compound & space group & system & method & density of states within about 0.2 eV of the Fermi energy [states/eV per atom] & E$_{strain}$ [meV/atom] & σ$_{uniaxial}$ (tensile > 0) [GPa] \\
\hline
Pd$_8$Te & I4/mmm & -1% uniaxial deformation along [001] & r2SCAN & 0.974 & 0.291 & -0.587 \\